Computed values

crystal  system  theory  smallest-magnitude principal component of the carbon-13 HFC tensor [MHz]  middle principal component of the carbon-13 HFC tensor (ordered by magnitude) [MHz]  ¹³C hyperfine principal value Azz (largest in magnitude) [MHz]  core spin-polarisation contribution to the ¹³C Fermi contact term [MHz]
diamond (C)  W_C, charge 0, spin 1, about Td symmetry, nucleus: C with 3 C at 1.50 Å and 1 W at 1.87 Å, 1.87 Å from the atom with the most spin, mean of 4 alike  HSE06  -14.5  -14.7  -14.7  2.77